Computed values

cubic GaAs, vacancy on the Ga sublattice next to a B-for-Ga substitution (VGa–BGa), charge -2, spin 1/2, about Cs symmetry, nucleus: As with 1 B at 2.13 Å and 2 Ga at 2.50 Å, with the most spin; DFT-HSE06 (remark: the isotropic part lacks core polarization; in a test radical the isotropic part was over 25% off the all-electron value); principal ⁷⁵As hyperfine value (smallest in size) 101 MHz; principal ⁷⁵As hyperfine value (middle in size) 105 MHz; principal ⁷⁵As hyperfine value (largest in size) 675 MHz